Simulation summary

O_i in amorphous InGaZnO4, at a site where it rests at charge 0 as a peroxide ion, with O bonded to In at 2.15 Å, Ga at 2.20 Å, In at 2.30 Å, and O bonded to Ga at 1.95 Å, Zn at 2.13 Å, Fermi level at the conduction band minimum, against ½O2 by r²SCAN (remark: a learned potential made the glass; not checked against measurements, and a related check on crystals missed; a single hole may be bound too weakly; one site in one model; includes a lasting rearrangement of the glass) → energy of formation for charge state -1 0.46 eV
c-CCH(O)CHCCHCH/W(110) by RPBE//rev-vdW-DF2 (remark: the same calculation in rev-vdW-DF2 missed its lab check) → formation energy (gas-phase references: H2O, CH4, H2) 7.50 eV
H* on Ru(0001) with 7.9 pre-adsorbed CO* per nm², cell cross-section 1.02 nm^2 by optB88-vdW//rev-vdW-DF2 (remark: the same calculation in rev-vdW-DF2 missed its lab check on clean surfaces) → formation energy relative to H2(g) -0.36 eV, E_ads − E_ads(clean surface), positive if weaker 0.20 eV
atomic C adsorbed on Rh(111) precovered with 4.0 C per nm², 1.01 nm² cell by rev-vdW-DF2 (remark: this method missed its lab check on clean surfaces) → formation energy w.r.t. CH4(g) + H2(g) 2.04 eV, E_ads − E_ads(clean surface), positive if weaker 0.64 eV
interstitial F in amorphous In-Ga-Zn oxide (In:Ga:Zn = 4:2:3), at a site where it rests at charge -1 as a fluoride ion, with F bonded to In at 2.25 Å, In at 2.31 Å, In at 2.46 Å, Fermi level at the conduction band minimum, against ½F2 by HSE06 (remark: a learned potential made the glass; not checked against measurements; one site in one model) → energy of formation for charge state -1 -3.15 eV
amorphous indium gallium oxide (In:Ga = 1:1) with self-trapped holes forming a peroxide defect of charge +2, mean of sites at the valence band edge, Fermi level at the conduction band edge, with respect to the perfect film by HSE06 (remark: a learned potential made the glass; not checked against measurements, and a related check on crystals missed) → energy of formation for charge state +2 3.19 eV
Cl-doped amorphous In-Zn-O (one Cl_O, In:Zn = 2:1), averaged across sites, E_F at the CBM, relative to half the Cl2 and half the O2 energies by r²SCAN (remark: a learned potential made the glass; not checked against measurements; some sites trap no further electrons) → energy of formation for charge state +1 0.75 eV
Ir in Fm-3m, Ir divacancy by RPBE (remark: the same calculation in r2SCAN missed its lab check on diffusion in compounds, but not in pure metals) → E_form 3.07 eV
B2 adsorbed on Al/Rh-terminated RhAl(110) by RPBE//rev-vdW-DF2 (remark: the same calculation in rev-vdW-DF2 missed its lab check) → formation energy w.r.t. BH3(g) + H2(g) -0.11 eV
N-doped amorphous In-Ga-O (one N_O, In:Ga = 3:1), averaged across sites, E_F at the CBM, relative to half the N2 and half the O2 energies by r²SCAN (remark: a learned potential made the glass; not checked against measurements, and a related check on crystals missed) → energy of formation for charge state +1 5.00 eV, energy of formation for charge state -1 4.32 eV
Ti(HBr)(NH)Br2 adsorbed on the N/Ti termination of TiN(100) by optB88-vdW//rev-vdW-DF2 (remark: the same calculation in rev-vdW-DF2 missed its lab check; some starts fell apart, so it may be short-lived) → formation energy ΔE_f with respect to solid titanium and gaseous HBr, NH3 and H2 -6.05 eV
Ni(CH3C(O)CHC(CH2)O) on the Ni(111) surface by rev-vdW-DF2 (remark: this method missed its lab check) → formation energy ΔE_f with respect to solid nickel and gaseous CH4, H2O and H2 5.32 eV
pentatitanium trisilicide (Ti5Si3) in P63/mcm, No. 193, neutral vacancy on the titanium sublattice by PBEsol on r2SCAN geometries (remark: not checked against measurements) → formation energy relative to bulk Ti 3.00 eV
Al(C2H5)Cp adsorbed on Al/Ni-terminated NiAl(110) by rev-vdW-DF2 (remark: this method missed its lab check) → formation energy (reference species: Al(s), CH4(g), H2(g)) 5.92 eV
CH3CH2CH on Si-terminated NiSi2(111) by optB88-vdW//rev-vdW-DF2 (remark: the same calculation in rev-vdW-DF2 missed its lab check) → formation energy w.r.t. CH4(g) + H2(g) 2.19 eV
Al(C2H5)3I on Al-terminated Al3Ti(110) by RPBE//rev-vdW-DF2 (remark: the same calculation in rev-vdW-DF2 missed its lab check) → formation energy ΔE_f with respect to solid aluminum and gaseous CH4, HI and H2 3.87 eV
interstitial oxygen in amorphous indium gallium zinc oxide (In:Ga:Zn = 5:1:3), at a site where it rests at charge 0 as a peroxide ion, with O bonded to Zn at 2.02 Å, Zn at 2.10 Å, In at 2.23 Å, and O bonded to Zn at 2.00 Å, In at 2.31 Å, Fermi level at the conduction band minimum, against ½O2 by HSE06 (relaxed in HSE06) (remark: a learned potential made the glass; not checked against measurements, and a related check on crystals missed; one site in one model) → energy of formation for charge state 0 0.68 eV, energy of formation for charge state -1 -0.03 eV, energy of formation for charge state -2 -1.10 eV
interstitial hydrogen near the Si4O5N2/Si(001) heterointerface, 0.9 Å into the Si from interface 2, bonded to 1 N at charge +1, bonded to 1 Si at charge -1, Fermi level at the VBM of Si, against H2 molecules by HISS (remark: one site in one model; its depth differs with its charge; not checked against measurements) → formation energy for a defect charge of -1 2.42 eV
BCl2 on B-precovered Mo(321) (23.4 B/nm²), cell cross-section 1.11 nm^2 by RPBE//rev-vdW-DF2 (remark: the same calculation in rev-vdW-DF2 missed its lab check on clean surfaces; the layer has a lower arrangement that the search missed) → formation energy (gas-phase references: HCl, BH3, H2) -1.97 eV
Co(cyclo[CCHCHCHCH]) adsorbed on Co(0001) by RPBE//rev-vdW-DF2 (remark: the same calculation in rev-vdW-DF2 missed its lab check) → formation energy (reference species: Co(s), CH4(g), H2(g)) 7.72 eV
atomic B adsorbed on Si-terminated TaSi2(10-12) by rev-vdW-DF2 (remark: this method missed its lab check) → formation energy w.r.t. BH3(g) + H2(g) -0.99 eV
O vacancy filled by one H in amorphous In-Ga-Zn oxide, In:Ga:Zn atomic ratio 1:4:1, averaged across sites, E_F at the CBM, relative to half the O2 and half the H2 energies by r²SCAN (remark: a learned potential made the glass; not checked against measurements; some of its traps are shallow in r2SCAN, and may ionise in a larger cell) → energy of formation for charge state -1 4.98 eV
C2H5 adsorbed on the Al/Co termination of CoAl(110) by r2SCAN+rVV10//rev-vdW-DF2 (remark: the same calculation in rev-vdW-DF2 missed its lab check; the slab's lower magnetic state isn't used) → formation energy w.r.t. CH4(g) + H2(g) 0.90 eV
Al(CH3CH(CH2)CH3)2 on the Al termination of RuAl(100) by optB88-vdW//rev-vdW-DF2 (remark: the same calculation in rev-vdW-DF2 missed its lab check) → formation energy (reference species: Al(s), CH4(g), H2(g)) 4.13 eV